Calculated properties

| compound | symmetry | case | theory | average nearest-neighbor distance ⟨d_NN⟩ [Å] | geometric slab thickness excluding atomic radii [Å] | shortest interatomic distance [Å] |
|---|---|---|---|---|---|---|
| AlAs₂Ga₂N | I-4m2 | (100) facet, 7.6 Å film | PBE | 2.204 | 6.378 | 1.935 |